DFT results

Task: estimate the rev-vdW-DF2 result for the (100) surface of Al₄CuRu (I422) (5.9 Å film).
Answer: vacuum work function 4.32 eV

Q: What does LAK give for Nb replacing Hf in a sheet of SnGeHf₂O₆ (1 in 6) (remark: doubtful)?
A: The vacuum work function is 4.00 eV.

Q: What does PBE+rVV10L give for the (101) surface of NiCoSi₄ (P4/mmm) (9.2 Å film)?
A: The vacuum work function is 5.10 eV.

Q: What does revPBE+U give for a (100) slab of NbTiO₄ (about 10 Å thick ({110} on the underlying tetragonal axes), with Se for the outermost O)?
A: The vacuum work function is 5.02 eV.